{"formula": "SnPt6Ta", "sg": "P4/mmm, No. 123", "xc": "GGA-PBEsol", "enthalpy of formation [eV per atom]": -0.5}
{"formula": "Pt2CoAl", "sg": "P4/mmm", "xc": "optB86b-vdW", "net magnetization [μB per atom]": 0.4}
{"formula": "Ca2HfTiSb4", "sg": "P2/m", "xc": "GGA-PBEsol", "lowest optical-branch frequency at the BZ center (negative for an imaginary mode) [cm⁻¹]": 51.66}
{"formula": "Lu4Sr2BaO9", "sg": "R3, No. 146", "xc": "r²SCAN", "relative permittivity εr (electronic contribution, averaged over directions)": 3.839, "mean long-wavelength refractive index": 1.959, "linear birefringence (e-ray index minus o-ray index)": 0.029}
{"formula": "MoPt2-type Pt2W", "case": "at 8 GPa", "xc": "AM05", "average volume per atom [Å³ per atom]": 15}
{"formula": "In2Rh", "sg": "Cmc21, No. 36", "case": "-3% uniaxial strain along [001]", "xc": "r²SCAN", "average volume per atom [Å³ per atom]": 22}
{"formula": "TaCdN2", "sg": "I41/amd, No. 141", "xc": "HSE", "density of states within about 0.2 eV of the Fermi energy [states/eV per atom]": 0.294}
{"formula": "AgInTe2", "sg": "I-42d", "case": "-2.4% biaxial strain in the (100) plane", "experimental value": "unstrained AgInTe2 (I-42d): smallest direct gap 1.12 eV (300 K, absorption)", "xc": "GW (G0W0 from HSE06)", "theoretical minimum vertical band gap [eV]": 1.102}
{"formula": "CsLaS2", "sg": "P63/mmc", "xc": "GGA-PBEsol", "theoretical bandgap energy [eV]": 2.4}
{"formula": "α-VSr2O4", "sg": "I4/mmm, No. 139", "xc": "PBEsol+SOC", "density of states within about 0.2 eV of the Fermi energy [states/eV per atom]": 0.320, "largest atomic spin magnetic moment [μ_B]": 0.746, "maximum magnitude of the site-projected orbital moment [μ_B]": 0.022}
{"formula": "TaAu", "sg": "Cmme", "case": "at 20 GPa", "xc": "WC", "average volume per atom [Å³ per atom]": 16}
{"formula": "AuAgBr2Cl2", "sg": "P-1, No. 2", "case": "-1.5% biaxial strain in the (001) plane", "xc": "HSE06+D3(BJ)", "theoretical minimum vertical band gap [eV]": 1.404}
{"formula": "PdNiMnSe6", "sg": "P312, No. 149", "xc": "r²SCAN+rVV10", "remark": "not the ground state", "average volume per atom [Å³ per atom]": 20}
{"formula": "Sc2CuO", "sg": "R3m, No. 160", "case": "-3% biaxial strain in the (0001) plane", "xc": "SevenNet-0 (machine-learned potential)", "lowest optical-branch frequency at the BZ center (negative for an imaginary mode) [cm⁻¹]": 113.2}
{"formula": "CaPtP", "sg": "I41md", "xc": "MACE-MPA-0 (machine-learned potential)", "second-order elastic constant C44 [GPa]": 37.49, "νH": 0.325, "longitudinal acoustic velocity (polycrystalline average) [km/s]": 4.522, "transverse wave speed cT in a polycrystalline solid [km/s]": 2.302, "ΘD (elastic) [K]": 283.6}
{"formula": "Ga2Al2GeSb2Te", "sg": "C2, No. 5", "xc": "HISS+SOC", "isotropic shear modulus μ (Hill approximation) [GPa]": 36.13, "E_Hill [GPa]": 89.79, "Γ-point frequency of the computational cell's topmost phonon branch [cm⁻¹]": 367.8, "mixing enthalpy with respect to I-42m Ga4GeSb2Te and I-42m Al4GeSb2Te [meV per atom]": 1.920, "νH": 0.243, "longitudinal acoustic velocity (polycrystalline average) [km/s]": 4.708}